Pb$_{2}$SnS$_{3}$ (space group Amm2) by r2SCAN+rVV10 (remark: doubtful) -> hole mass (harmonic mean over directions) 0.265 m_e
BiCrCl$_{6}$ (space group C2), fixed BiCrBr$_{6}$ cell by DFT (LDA) (remark: doubtful) -> hole mass (harmonic mean over directions) 6.668 m_e
C$_{26}$H$_{8}$F$_{4}$N$_{4}$S$_{2}$ (space group P2$_{1}$/c), P = 1 GPa by r2SCAN+D3(BJ) -> hole mass (harmonic mean over directions) 2.599 m_e
Zn$_{5}$CdSnO$_{8}$ (space group Immm) by DFT-PBEsol (remark: doubtful) -> hole mass (harmonic mean over directions) 0.735 m_e
Pb$_{2}$Cd$_{4}$Se$_{3}$Te$_{3}$ (space group Cm) by DFT-r2SCAN (remark: doubtful) -> hole mass (harmonic mean over directions) 0.666 m_e
Ag2BeSe4Sn (space group I-4) by DFT-r2SCAN -> hole mass (harmonic mean over directions) 0.342 m_e
BPH$_{5}$Br (space group Cmc2$_{1}$) by r2SCAN+rVV10 (remark: doubtful) -> hole mass (harmonic mean over directions) 2.919 m_e
BaHfBi$_{2}$O$_{8}$ (space group C2/m) by mBEEF (remark: doubtful) -> hole mass (harmonic mean over directions) 4.631 m_e
C$_{4}$Br$_{2}$F$_{6}$Te (space group C2/c) by r2SCAN+rVV10 -> hole mass (harmonic mean over directions) 2.248 m_e
C2H2BClF3N (space group P-1), at 1.5 GPa by rVV10 (remark: doubtful: two programs disagree under rVV10) -> hole mass (harmonic mean over directions) 3.928 m_e
Mg$_{2}$Lu$_{2}$O$_{5}$ (space group P6$_{3}$/mmc) by TASK -> hole mass (harmonic mean over directions) 1.788 m_e, median energy of the optical transitions 11.78 eV
As$_{4}$Se$_{5}$ (space group P2$_{1}$/m) by rev-vdW-DF2 -> hole mass (harmonic mean over directions) 0.686 m_e